First-principles data

r²SCAN+U gives Li<sub>4</sub>CuNi<sub>3</sub>P<sub>4</sub>O<sub>16</sub> (Pm, #6) a total magnetic moment per atom of 0.04 Bohr magnetons per atom.